Computed values

Si (Fd-3m), recoiling Si atom, bonded to 4 Si, 144-atom cell at 0 K, kicked along [0.03 -1 0.37], 43° from pointing at a bonded neighbour, on a line that passes 1.2 Å from the Si atom 4.3 Å ahead, one trajectory after a recoil of 15.7 eV; r²SCAN molecular dynamics; excess potential energy over the defect-free crystal at t = 3.26 fs: 0.76 eV; excess potential energy over the defect-free crystal at t = 5.51 fs: 2.00 eV; excess potential energy over the defect-free crystal at t = 7.86 fs: 3.52 eV; excess potential energy over the defect-free crystal at t = 11.73 fs: 5.15 eV; excess potential energy over the defect-free crystal at t = 17.46 fs: 5.39 eV; excess potential energy over the defect-free crystal at t = 25.22 fs: 6.79 eV
Si3N4, recoiling Si atom, β-Si3N4 structure, bonded to 4 N, 182-atom cell at 0 K, kicked about 3° off the line of one of its bonds, away from that neighbour, 68° from pointing at a bonded neighbour, 87° from the c axis, on a line that passes 1.4 Å from the N atom 4.8 Å ahead, one trajectory after a recoil of 39.1 eV; r²SCAN molecular dynamics; excess potential energy over the defect-free crystal at t = 37.49 fs: 27.41 eV; excess potential energy over the defect-free crystal at t = 56.47 fs: 30.57 eV; excess potential energy over the defect-free crystal at t = 82.12 fs: 30.21 eV; excess potential energy over the defect-free crystal at t = 124.63 fs: 27.38 eV; excess potential energy over the defect-free crystal at t = 185 fs: 26.41 eV
Al2O3 (aluminum(III) oxide), primary O recoil, corundum structure, bonded to 4 Al, 190-atom cell at 0 K, kicked about 3° off [10-10], 39° from pointing at a bonded neighbour, on a line that passes 0.2 Å from the O atom 2.9 Å ahead, one trajectory after a recoil of 56.3 eV; DFT-r2SCAN (remark: not checked against measurements); maximum potential energy along the trajectory relative to the perfect crystal: 40.20 eV
MgO (magnesium monoxide) (No. 225), primary Mg recoil, bonded to 6 O, 184-atom cell at 0 K, kicked along [-0.1 0.11 -1], 8° from pointing at a bonded neighbour, on a line that passes 0.3 Å from the O atom 2.1 Å ahead, one trajectory after a recoil of 97.2 eV; r²SCAN molecular dynamics; excess potential energy over the defect-free crystal at t = 3.25 fs: 13.57 eV; excess potential energy over the defect-free crystal at t = 4.5 fs: 34.25 eV; excess potential energy over the defect-free crystal at t = 6.9 fs: 25.94 eV; excess potential energy over the defect-free crystal at t = 10.3 fs: 49.33 eV; excess potential energy over the defect-free crystal at t = 15.1 fs: 33.69 eV; excess potential energy over the defect-free crystal at t = 22.96 fs: 51.15 eV